DFT results

Formula & Symmetry & Theory & Bulk elastic modulus [GPa] \\
\hline
Pd$_2$ZrO$_6$ & P-31m & PBEsol & 214 \\
Mg2GaSi & Amm2 & PBEsol & 60 \\
HfSe$_2$Cl$_2$ & P-1 & PET-OMAD-S+D3(BJ) (machine-learned potential) & 32 \\
MgZn2Se3 & I-4m2 & optPBE-vdW & 51 \\
Al3P2As & P3m1 & GFN1-xTB (tight binding) & 69 \\
ScS & P-6m2 & r2SCAN & 102 \\
Co4HfZrGe4 & Cmmm & PBEsol & 181 \\
ZrV2N3 & R32 & MACE-MPA-0 (machine-learned potential) & 233 \\
Zn$_3$CdBe$_4$Se$_8$ & P3m1 & PBEsol & 68 \\
TiCoAg & I4mm & HSE12s & 144 \\
ordered InP$_{0.2}$As$_{0.8}$ & I-4 & GFN1-xTB (tight binding) & 55 \\
InLiS$_2$ & R-3m & PBEsol+D3 & 58 \\